DFT results

With r²SCAN+rVV10 shifted to the HSE06 gap, we obtain for Na2CdGeSe4 (C2, #5) a theoretical E_onset − Eg of 0.14 eV, an optical absorption edge at 10 μm⁻¹ (direct transitions only) of 3.10 eV, a direct optical absorption coefficient α at λ = 589 nm of 0.00 per μm and an ideal PCE at 0.5 μm absorber thickness (direct transitions only) of 10.9 %.

With r²SCAN+rVV10, we obtain for Li2HgPuCl8 (P2/m, #10) a hole effective mass at 8° from [101] of 1.1 mₑ and a hole effective mass at 7° from [10−1] of 8.4 mₑ.